crystal & symmetry & system & functional & atomic spin population (Voronoi partitioning) [electrons] \\
\hline
monoclinic HfO2 & P21/c & La on Hf's site next to W on Hf's site, charge -1, spin 1, about C1 symmetry, nucleus: Hf with 7 O at 2.04 to 2.24 Å, 3.38 Å from the atom with the most spin & PBEsol on HSE06 geometries & 0.011 \\